DFT results

short-circuited W(110)/Hf0.5Zr0.5O2(001)/W(110) capacitor with a polar Pca2_1 film, 8 cation planes thick, ordered alloy, at +2% biaxial strain, bcc W strained to fit the film, abrupt single-domain model, polarization counted from cubic fluorite, at the interface that the polarization points away from; r2SCAN+rVV10 (remark: not checked against measurements); number of contacts from film O to electrode W, normalized by interface area 18.2 per nm²; length of the shortest contact between oxygen in the film and tungsten in the electrode 2.06 Å; average O–W contact length (O in the film, W in the electrode) 2.18 Å; number of contacts from film Hf to electrode W, normalized by interface area 14.6 per nm²; length of the shortest contact between hafnium in the film and tungsten in the electrode 2.92 Å; average Hf–W contact length (Hf in the film, W in the electrode) 3.52 Å